Calculated properties

RhNi<sub>4</sub> (space group #87); r2SCAN meta-GGA; lattice constant a: 5.642 Å; lattice constant c: 3.555 Å; density: 9.910 g/cm³; mean distance to the nearest neighbour: 2.482 Å; mean distance from Ni to its 12 nearest neighbours: 2.518 Å
Sr<sub>2</sub>Ag<sub>2</sub>In (space group #15), (100) surface, film thickness 15.4 Å; HSE06 hybrid DFT (remark: doubtful: it includes the strain energy of another functional's geometry); surface energy: 0.54 J/m2
Ir<sub>3</sub>CuZn<sub>4</sub> (space group #139), (100) surface, film thickness 6.3 Å; SG4; work function: 4.89 eV
TiAl<sub>12</sub> (space group #204), (001) surface, film thickness 11.4 Å; PET-OMat-S (machine-learned potential); surface energy: 1.05 J/m2
Rh4LiSn7 (space group C2/m), close pair; HSE06 hybrid DFT; density of states within about 0.4 eV of the Fermi level: 0.367 states/eV per atom
K2NiBr5 (space group I4mm), S substituting for Br (5-fold site), 1 in 20; r2SCAN meta-GGA; net spin moment of the cell: 3 μB; largest spin moment on one atom: 0.925 μB
Ti<sub>5</sub>Ru (space group #194), (10-10) surface, film thickness 14.1 Å; r²SCAN+SOC; work function: 3.85 eV
B2 rhodium aluminide (space group #221), ruthenium incorporated on the aluminum sublattice, with 6.25% ruthenium; r2SCAN meta-GGA; density of states within about 0.4 eV of the Fermi level: 0.365 states/eV per atom; spin polarisation near the Fermi level: -16.88 %
Zn<sub>2</sub>SnGeAs<sub>4</sub> (space group #82); GGA-PBEsol; elastic constant C44: 46.29 GPa; Poisson's ratio (Hill average): 0.267; longitudinal speed of sound in a polycrystal: 4.519 km/s; transverse speed of sound in a polycrystal: 2.546 km/s; elastic Debye temperature: 293.7 K
LuSb2O4Cl (space group P4/mmm); SCAN0; calculated widest gap near the Fermi level: 2.645 eV; calculated gap between filled and empty levels: 2.645 eV
LiAgAl2S4 (space group I-4); optB88-vdW; formation energy: -1.23 eV/atom
MoNi<sub>2</sub>Si<sub>3</sub> (space group #160), niobium incorporated on the molybdenum sublattice, 1 of 4 replaced; r²SCAN+SOC; substitution energy: -0.95 eV
ZrAgAl (space group #189); r²SCAN+SOC; density of states within about 0.2 eV of the Fermi level: 0.359 states/eV per atom
HgZn2Se2Te (space group P3m1), neutral Zn vacancy (next to 1 Se and 3 Te), 24-atom cell, from the pure elements; PET-OMAD-S+D3(BJ) (machine-learned potential); formation energy: 2.02 eV
YInSe<sub>2</sub>S (space group #8); PET-MAD-S 1.6+D3(BJ) (machine-learned potential); shear modulus (Hill average): 17.75 GPa; Young's modulus (Hill average): 45.76 GPa; highest zone-centre vibration of the computed cell: 358.9 cm⁻¹; energy of mixing from YInSe3 and YInS3 in the P3m1 structure: 16.34 meV/atom; Poisson's ratio (Hill average): 0.289
RbCdIrCl6 (space group P312); TASK (remark: doubtful); electron effective mass: 6.53 m_e